Computed values

At the r2SCAN+rVV10 level, zb-AlN:Sc with Sc on 33.3% of cation sites (0 GPa, Al32Sc16N48 quasirandom supercell, single configuration) shows an average Bader charge of Al of 2.48 e, an average Bader charge of Sc of 1.86 e and an average Bader charge of N of -2.28 e.
At the r2SCAN+rVV10 level, Dy-doped layered hexagonal AlN (33.3% of cation sites, layers held flat) (0 GPa, Al32Dy16N48 quasirandom supercell, single configuration) shows an average Bader charge of Al of 2.49 e, an average Bader charge of Dy of 1.87 e and an average Bader charge of N of -2.28 e.
According to r2SCAN+rVV10, layered hexagonal (held flat) AlN with In on 8.33% of the cation sites (clamped to the wurtzite phase's (0001) plane at +2% biaxial strain, one quasi-random Al44In4N48 cell) has an average Bader charge of Al of 2.52 e, an average Bader charge of In of 1.65 e and an average Bader charge of N of -2.45 e.
At the r2SCAN+rVV10 level, wurtzite Al0.75Sc0.25N with substitutional Zn on 6.25% of cations, charge-compensated by N vacancies on 2.08% of the N sublattice (0 GPa, Al33Sc12Zn3N47 quasirandom supercell, single configuration) shows an average Bader charge of Al of 2.49 e, an average Bader charge of Sc of 1.89 e, an average Bader charge of Zn of 1.03 e and an average Bader charge of N of -2.29 e.
At the r2SCAN+rVV10 level, polar orthorhombic (Pca21) Hf0.5Zr0.5O2 with Al on 6.25% of the cation sites and compensating vacancies on 1.56% of the O sites ((001) film, 0% biaxial strain, one Hf15Zr15Al2O63 SQS) shows an average Bader charge of Al of 2.59 e, an average Bader charge of Hf of 2.73 e, an average Bader charge of Zr of 2.69 e and an average Bader charge of O of -1.37 e.
At the r2SCAN+rVV10 level, AlN with dual cation substitution by Mg (16.7%) and Zr (16.7%) in the layered-hexagonal (h-BN-type) phase, layers held planar (0 GPa, Al32Mg8Zr8N48 quasirandom supercell, single configuration) shows an average Bader charge of Al of 2.51 e, an average Bader charge of Mg of 1.70 e, an average Bader charge of Zr of 2.30 e and an average Bader charge of N of -2.34 e.
According to r2SCAN+rVV10, rock salt Al0.67Sc0.33N with Ge on 18.8% of the cation sites and compensating vacancies on 6.25% of the cation sites (stress-free, one quasi-random Al20Sc16Ge9N48 cell) has an average Bader charge of Al of 2.52 e, an average Bader charge of Sc of 1.90 e, an average Bader charge of Ge of 2.06 e and an average Bader charge of N of -2.07 e.
At the r2SCAN+rVV10 level, wurtzite Al0.67Sc0.33N with Mg on 8.33% of the cation sites and Si on 8.33% of the cation sites (stress-free, one quasi-random Al24Sc16Si4Mg4N48 cell) shows an average Bader charge of Al of 2.49 e, an average Bader charge of Sc of 1.88 e, an average Bader charge of Si of 3.12 e, an average Bader charge of Mg of 1.69 e and an average Bader charge of N of -2.27 e.
At the r2SCAN+rVV10 level, wurtzite Al0.67Sc0.33N with substitutional Mg on 18.8% of cations, charge-compensated by N vacancies on 6.25% of the N sublattice (0 GPa, Al23Sc16Mg9N45 quasirandom supercell, single configuration) shows an average Bader charge of Al of 2.47 e, an average Bader charge of Sc of 1.88 e, an average Bader charge of Mg of 1.68 e and an average Bader charge of N of -2.27 e.
At the r2SCAN+rVV10 level, zb-AlN:Yb with Yb on 33.3% of cation sites (0 GPa, Al32Yb16N48 quasirandom supercell, single configuration) shows an average Bader charge of Al of 2.48 e, an average Bader charge of Yb of 1.89 e and an average Bader charge of N of -2.28 e.
According to r2SCAN+rVV10, aluminum and tantalum co-doped Hf0.5Zr0.5O2, monoclinic P21/c polymorph, 3.12% and 3.12% of cation sites respectively (0 GPa, Hf15Zr15AlTaO64 quasirandom supercell, single configuration) has an average Bader charge of Al of 2.60 e, an average Bader charge of Hf of 2.72 e, an average Bader charge of Zr of 2.68 e, an average Bader charge of Ta of 3.03 e and an average Bader charge of O of -1.35 e.
According to r2SCAN+rVV10, polar orthorhombic (Pca21) HfO2 with Al on 3.12% of the cation sites and Ta on 3.12% of the cation sites (stress-free, one quasi-random Hf30AlTaO64 cell) has an average Bader charge of Al of 2.60 e, an average Bader charge of Hf of 2.73 e, an average Bader charge of Ta of 3.04 e and an average Bader charge of O of -1.37 e.
According to r2SCAN+rVV10, polar orthorhombic (Pca21) Hf0.5Zr0.5O2 with Al on 12.5% of the cation sites and compensating vacancies on 3.12% of the O sites (0 GPa, Hf14Zr14Al4O62 quasirandom supercell, single configuration) (remark: the polar phase is strongly distorted; a more distorted form of the stress-free polar phase is lower) has an average Bader charge of Al of 2.59 e, an average Bader charge of Hf of 2.72 e, an average Bader charge of Zr of 2.68 e and an average Bader charge of O of -1.39 e.
At the r2SCAN+rVV10 level, tetragonal HfO2 (P42/nmc) whose cation sites are 6.25% Al and 6.25% Sc and whose O sites are 3.12% vacant for charge compensation (0 GPa, Hf28Al2Sc2O62 quasirandom supercell, single configuration) (remark: the tetragonal cell is distorted, and is tetragonal only on average) shows an average Bader charge of Al of 2.58 e, an average Bader charge of Hf of 2.73 e, an average Bader charge of Sc of 2.13 e and an average Bader charge of O of -1.39 e.
At the r2SCAN+rVV10 level, monoclinic (P21/c) HfO2 with Al on 12.5% of the cation sites and compensating vacancies on 3.12% of the O sites (clamped to the polar phase's (111) plane at +2% biaxial strain, in its own lowest orientation, one quasi-random Hf28Al4O62 cell) (remark: the monoclinic phase is strongly distorted) shows an average Bader charge of Al of 2.58 e, an average Bader charge of Hf of 2.73 e and an average Bader charge of O of -1.40 e.
At the r2SCAN+rVV10 level, In-doped layered hexagonal AlN (16.7% of cation sites, layers held flat) (lattice-matched in plane to wurtzite (0001), biaxially strained by 0%, one SQS supercell (Al40In8N48)) shows an average Bader charge of Al of 2.52 e, an average Bader charge of In of 1.64 e and an average Bader charge of N of -2.37 e.
At the r2SCAN+rVV10 level, zinc and vanadium co-doped zinc blende AlN, 16.7 at.% Zn and 8.33 at.% V on the cation sublattice (0 GPa, Al36Zn8V4N48 quasirandom supercell, single configuration) shows an average Bader charge of Al of 2.49 e, an average Bader charge of V of 1.98 e, an average Bader charge of Zn of 1.08 e and an average Bader charge of N of -2.21 e.
At the r2SCAN+rVV10 level, B-doped layered hexagonal Al0.75Sc0.25N (8.33% of cation sites, layers held flat) (lattice-matched in plane to wurtzite (0001), biaxially strained by -3%, one SQS supercell (Al32Sc12B4N48)) shows an average Bader charge of Al of 2.51 e, an average Bader charge of B of 2.29 e, an average Bader charge of Sc of 1.86 e and an average Bader charge of N of -2.33 e.
According to r2SCAN+rVV10, Mg and Zr co-doped wurtzite AlN (16.7% and 16.7% of cation sites, respectively) ((0001) film, -2% biaxial strain, one Al32Mg8Zr8N48 SQS) has an average Bader charge of Al of 2.50 e, an average Bader charge of Mg of 1.69 e, an average Bader charge of Zr of 2.27 e and an average Bader charge of N of -2.32 e.
At the r2SCAN+rVV10 level, aluminum and tantalum co-doped ZrO2, monoclinic P21/c polymorph, 6.25% and 6.25% of cation sites respectively (epitaxially strained to the (001) plane of the polar phase at 0% biaxial strain, in its own lowest-energy orientation, single Zr28Al2Ta2O64 SQS) shows an average Bader charge of Al of 2.60 e, an average Bader charge of Zr of 2.68 e, an average Bader charge of Ta of 3.04 e and an average Bader charge of O of -1.35 e.
At the r2SCAN+rVV10 level, Mg and Hf co-doped wurtzite AlN (16.7% and 16.7% of cation sites, respectively) ((0001) film, +1% biaxial strain, one Al32Mg8Hf8N48 SQS) shows an average Bader charge of Al of 2.49 e, an average Bader charge of Mg of 1.70 e, an average Bader charge of Hf of 2.33 e and an average Bader charge of N of -2.33 e.
According to r2SCAN+rVV10, wz-AlN ((0001) film, equibiaxial strain -3% (tensile positive)) has an average Bader charge of Al of 2.50 e and an average Bader charge of N of -2.50 e.
At the r2SCAN+rVV10 level, layered h-AlN (constrained flat) doped with 2.08 cat.% Be and with O on 2.08% of the anion sites (0 GPa, Al47BeN47O quasirandom supercell, single configuration) shows an average Bader charge of Al of 2.53 e, an average Bader charge of Be of 1.75 e, an average Bader charge of N of -2.53 e and an average Bader charge of O of -1.78 e.
According to r2SCAN+rVV10, m-Hf0.5Zr0.5O2 (space group P21/c) with substitutional Al at 12.5% of cation sites and F at 6.25% of anion sites (0 GPa, Hf14Zr14Al4O60F4 quasirandom supercell, single configuration) has an average Bader charge of Al of 2.60 e, an average Bader charge of Hf of 2.73 e, an average Bader charge of Zr of 2.68 e, an average Bader charge of O of -1.38 e and an average Bader charge of F of -0.85 e.
At the r2SCAN+rVV10 level, polar orthorhombic ZrO2 (space group Pca2_1) with 6.25% of the cations replaced by Al and 6.25% by Ta (0 GPa, Zr28Al2Ta2O64 quasirandom supercell, single configuration) shows an average Bader charge of Al of 2.60 e, an average Bader charge of Zr of 2.69 e, an average Bader charge of Ta of 3.03 e and an average Bader charge of O of -1.35 e.
At the r2SCAN+rVV10 level, Cr-doped layered hexagonal AlN (8.33% of cation sites, layers held flat) (0 GPa, Al44Cr4N48 quasirandom supercell, single configuration) shows an average Bader charge of Al of 2.53 e, an average Bader charge of Cr of 1.60 e and an average Bader charge of N of -2.45 e.
At the r2SCAN+rVV10 level, AlN with dual cation substitution by Ca (4.17%) and Si (4.17%) in the layered-hexagonal (h-BN-type) phase, layers held planar (0 GPa, Al44Ca2Si2N48 quasirandom supercell, single configuration) shows an average Bader charge of Al of 2.52 e, an average Bader charge of Ca of 1.37 e, an average Bader charge of Si of 3.14 e and an average Bader charge of N of -2.50 e.
At the r2SCAN+rVV10 level, polar orthorhombic (Pca21) ZrO2 with Al on 6.25% of the cation sites and compensating vacancies on 1.56% of the O sites ((001) film, -2% biaxial strain, one Zr30Al2O63 SQS) shows an average Bader charge of Al of 2.60 e, an average Bader charge of Zr of 2.68 e and an average Bader charge of O of -1.36 e.
According to r2SCAN+rVV10, wurtzite-structure AlN with 25% of its cation sites occupied by In (0 GPa, Al36In12N48 quasirandom supercell, single configuration) has an average Bader charge of Al of 2.50 e, an average Bader charge of In of 1.55 e and an average Bader charge of N of -2.26 e.
At the r2SCAN+rVV10 level, layered hexagonal (held flat) AlN with Sc on 25% of the cation sites (clamped to the wurtzite phase's (0001) plane at 0% biaxial strain, one quasi-random Al36Sc12N48 cell) shows an average Bader charge of Al of 2.52 e, an average Bader charge of Sc of 1.85 e and an average Bader charge of N of -2.35 e.
At the r2SCAN+rVV10 level, wurtzite Al0.75Sc0.25N with Mg on 2.08% of the cation sites and O on 2.08% of the anion sites (0 GPa, Al35Sc12MgN47O quasirandom supercell, single configuration) shows an average Bader charge of Al of 2.50 e, an average Bader charge of Sc of 1.89 e, an average Bader charge of Mg of 1.70 e, an average Bader charge of N of -2.34 e and an average Bader charge of O of -1.59 e.
At the r2SCAN+rVV10 level, Al,F-codoped polar orthorhombic ZrO2 (Pca2₁) with Al on 12.5% of cation sites and F on 6.25% of anion sites (0 GPa, Zr28Al4O60F4 quasirandom supercell, single configuration) (remark: the polar phase is strongly distorted; a more distorted form of the stress-free polar phase is lower) shows an average Bader charge of Al of 2.61 e, an average Bader charge of Zr of 2.69 e, an average Bader charge of O of -1.37 e and an average Bader charge of F of -0.86 e.